## CN (space group #58), B atom occupying a N lattice site (B_N), substituted fraction x = 1/16
HSE06 results
calculated largest energy gap near the Fermi level: 2.566 eV
calculated HOMO-LUMO energy gap ΔEHL: 2.566 eV

## AlN (space group #216)
LDA results
calculated largest energy gap near the Fermi level: 3.237 eV
calculated HOMO-LUMO energy gap ΔEHL: 3.237 eV
measured: band gap 5.4 eV (zincblende, 298 K)

## Pb7SnSe8 (space group #2), neutral Pb-site vacancy (V_Pb) (site 2 of 4), 32-atom host supercell
HSE06 results
calculated largest energy gap near the Fermi level: 0.574 eV
calculated HOMO-LUMO energy gap ΔEHL: 0.574 eV

## Sr2SiCN4 (space group #12), B atom occupying a Si lattice site (B_Si), substituted fraction x = 1/4
HSE06 results
remark: doubtful
calculated largest energy gap near the Fermi level: 1.461 eV

## HgB2SnO6 (space group #148), neutral O-site vacancy (V_O), 40-atom host supercell
evGW0@r2SCAN results
calculated largest energy gap near the Fermi level: 3.660 eV
calculated HOMO-LUMO energy gap ΔEHL: 3.660 eV

## LiZnBO3 (space group P-1), Ga substituting for B (site 2 of 2), 1 in 8
HSE06 results
calculated largest energy gap near the Fermi level: 5.069 eV
calculated HOMO-LUMO energy gap ΔEHL: 5.069 eV

## SnPt2S4Se2 (space group P3m1), neutral S vacancy (site 3 of 4), 36-atom cell
HISS results
calculated largest energy gap near the Fermi level: 1.717 eV
calculated HOMO-LUMO energy gap ΔEHL: 1.717 eV

## β-RbCO2
PBEsol0 results
calculated largest energy gap near the Fermi level: 5.490 eV
calculated HOMO-LUMO energy gap ΔEHL: 5.490 eV